Calculated properties

tetragonal AlGaMgTe4 (I-4) by r²SCAN+rVV10 => distance to the next valence band 0.00 eV
monoclinic In2PdPt2 (C2/c) by r2SCAN => formation energy -0.49 eV/atom
LaCoIrP2 (I-4m2) by r2SCAN (remark: metallic, and in good metals electrons carry most of the heat) => bulk over shear modulus 2.80, longitudinal sound speed 4.49 km/s, transverse sound speed 2.21 km/s, mean sound speed 2.48 km/s, Debye temperature 287 K, minimum lattice thermal conductivity 0.75 W/(m K)
tetragonal Co2TiV (P4/mmm) by r2SCAN => states at the Fermi level per eV per atom of its element (Ti 3d) 0.54, states at the Fermi level per eV per atom of its element (V 3d) 0.90, states at the Fermi level per eV per atom of its element (Co 3d) 0.19
rhombohedral ordered Sc2CuGa0.5Al0.5 (R-3m) by r2SCAN => nearest neighbours (Sc–Cu) 2.75 Å, nearest neighbours (Sc–Ga) 2.83 Å, nearest neighbours (Sc–Al) 2.88 Å
orthorhombic Al3C3Mo4Sc2 (Cmcm) by r2SCAN => field gradient Vzz (Sc) -1.41 ×10²¹ V/m², field gradient's asymmetry (Sc) 0.98, quadrupole coupling size (Sc) 7.49 MHz, highest NQR line (Sc) 1.44 MHz, field gradient Vzz (Mo) 2.31 ×10²¹ V/m², field gradient's asymmetry (Mo) 0.87
OsOF3 (Cmcm) by r²SCAN+rVV10 => volume 11.6 Å³/atom
gadolinite (Be2FeO10Si2Y2) by r²SCAN+U => gap slope with pressure -2.1 meV/GPa, theoretical gap slope with log volume 0.32 eV, theoretical least direct gap slope with log volume 0.36 eV, log moment slope with log volume 0.00, hydrostatic bulk modulus 156 GPa
tetragonal Co3Mn (I4/mmm) by r2SCAN => nearest neighbours (Co–Co) 2.53 Å, nearest neighbours (Mn–Co) 2.53 Å
triclinic F4NO3RbTe (P-1) by r2SCAN => electrons per atom (filled shells, Rb 4p) 6.0, band centre from the valence band top (filled shells, Rb 4p) -8.11 eV, electrons per atom (filled shells, N 2p) 1.8, band centre from the valence band top (filled shells, N 2p) -7.54 eV, electrons per atom (filled shells, Te 5s) 1.6, band centre from the valence band top (filled shells, Te 5s) -8.14 eV
tetragonal Pd9Sb2Ti (P4/mmm) by r2SCAN => mean Bader basin volume (Ti) 9.7 Å³, mean Bader basin volume (Pd) 16.1 Å³, mean Bader basin volume (Sb) 17.4 Å³
tetragonal CeCu2NpO2S2 (P4mm) by HSE06 => theoretical band gap 1.88 eV
Nb3PtN (Cmcm) by r2SCAN (remark: elastically unstable) => density 10.9 g/cm³
tetragonal Cu2InY2 (P4/mbm) by r2SCAN => mean Bader charge (Y) 1.60 e, mean Bader charge (Cu) -1.17 e, mean Bader charge (In) -0.84 e
NiIr3O6 (P2/m) by r²SCAN+U => log moment slope with log volume 0.01, hydrostatic bulk modulus 231 GPa
tetragonal Ba2Mg3ScSn4 (P-4m2) by r2SCAN => interband ε2 (3 eV) 14, interband ε2 (5 eV) 5.5
KAc(CN2)2 (I422) by r2SCAN => energy above hull 9 meV/atom, cohesive energy 5.66 eV/atom, density 4.92 g/cm³, formation energy with spin-orbit coupling -0.813 eV/atom
tetragonal BrCl5Rb2Si (I4mm) by r²SCAN+rVV10 => electrons per atom (filled shells, Rb 4p) 6.0, band centre from the valence band top (filled shells, Rb 4p) -8.91 eV, electrons per atom (filled shells, Si 3p) 2.1, electrons per atom (filled shells, Br 4p) 5.4, band centre from the valence band top (filled shells, Br 4p) -1.18 eV, electrons per atom (filled shells, Cl 3p) 5.5
monoclinic Cd2Na2O3 (P2_1/c) by r²SCAN shifted to the HSE06 gap => theoretical onset above band gap 0.03 eV, onset of direct absorption at 10 per μm 2.55 eV, direct absorption at 589 nm 5.6 per μm, efficiency of an ideal solar cell 0.5 μm thick by direct absorption 29.7 %
Au8InSb4 (P-1) by r2SCAN => states at the Fermi level 0.36 per eV per atom
monoclinic O10TeV2Zn3 (P2_1/c) by r²SCAN + SOC => valence spin splitting 0.00 meV, valence spin splitting coefficient α 0.00 eV Å, conduction spin splitting 0.00 meV, conduction spin splitting coefficient α 0.00 eV Å
tetragonal CrMo2W (P4/mmm) by r2SCAN => field gradient Vzz (Cr) -0.89 ×10²¹ V/m², field gradient's asymmetry (Cr) 0.00, quadrupole coupling size (Cr) 3.24 MHz, highest NQR line (Cr) 1.62 MHz
orthorhombic GaPd4Si (Pnma) by r2SCAN => formation energy -0.67 eV/atom
monoclinic Ba2BiPd2 (C2/c) by r²SCAN+rVV10 => electrons per atom (filled shells, Bi 6p) 4.2, band centre from the Fermi level (filled shells, Bi 6p) -2.36 eV